DFT results

Hf_Mg-doped MgZnO$_2$ (Pmc21) at 12.5% site fraction, 2.6×10²¹ Hf/cm³, ordered alloy, periodic array of neutral dopants, at the undoped r2SCAN lattice, site symmetry m, no spin-orbit coupling | HSE06 on r²SCAN geometries (remark: not checked against measurements; the host is distorted throughout the cell) | mean position above E$_v$ of the Hf d level in the conduction band: 7.58 eV | E$_{min}$ − E$_{VBM}$ for the Hf d level in the conduction band: 6.39 eV | maximum energy of the Hf d band within the conduction band (VBM = 0): 8.73 eV | Hf d-level occupancy (level in the CB): 0.0 % | projection of the conduction-band Hf d level onto the Hf atom: 41 %